First-principles data

Er on Al's site in GaAl3P4 [P-43m] (an ordered alloy) was studied in DFT-HSE06, where its d$_{min}$(Er–P), q = 0 equals 2.64 Å and its Δr(Er) from the lattice site, q = 0 equals 0.02 Å.
Within rev-vdW-DF2//r2SCAN+rVV10, InMe3 adsorbed on diamond(100)-(2×1), with one H on each dimer atom (coverage 0.99 per nm², intact) (remark: not checked against measurements) is found to have an E$_{ads}$ (negative for stable adsorption) of -0.42 eV.